HSE06 gives RbNa2Bi [Pmmn] a calculated band gap of 0.3 eV.